Computed values

Q: What does HSE06+SOC give for free carriers (electrons) in Mg2O3Sr (Immm, orthorhombic)?
A: The Seebeck coefficient S at T = 900 K and doping concentration 1e+18 cm⁻³ is -526 μV K⁻¹, the Seebeck coefficient S at T = 900 K and doping concentration 1e+19 cm⁻³ is -330 μV K⁻¹ and the Seebeck coefficient S at T = 900 K and doping concentration 1e+20 cm⁻³ is -154 μV K⁻¹.